Calculated properties

Within r²SCAN, harmonic, Ba3Ta2O7 in I4/mmm is found to have a lowest Γ-point optical phonon frequency (r2SCAN, negative if imaginary) of 66 1/cm, a largest vibrational wavenumber at the Brillouin-zone centre (r2SCAN, LO shift omitted) of 555 1/cm, a r2SCAN frequency of the softest cell-doubling mode (imaginary shown as negative) of 31 1/cm, a r²SCAN minimum phonon frequency (negative if imaginary, otherwise set to 0) of 0 1/cm, a phonon cutoff frequency from r2SCAN of 697 1/cm and an average phonon frequency ⟨ω⟩ calculated with r2SCAN of 283 1/cm.
body-centered cubic sulphur hexafluoride was studied in r²SCAN+rVV10, harmonic, where its lowest Γ-point optical phonon frequency (r2SCAN, negative if imaginary) equals -39 1/cm, its largest vibrational wavenumber at the Brillouin-zone centre (r2SCAN, LO shift omitted) equals 871 1/cm, its r2SCAN frequency of the softest cell-doubling mode (imaginary shown as negative) equals -30 1/cm, its r²SCAN minimum phonon frequency (negative if imaginary, otherwise set to 0) equals -39 1/cm and its phonon cutoff frequency from r2SCAN equals 974 1/cm.